Cd3Zn5S8 [Pm]
functional: PET-OMat-S (machine-learned potential)
elastic Debye temperature: 287.7 K